Calculated properties

RPBE run on WRu in P4/mmm (remark: without LO-TO splitting) finished: maximum zone-center phonon frequency (no LO-TO splitting) = 203 1/cm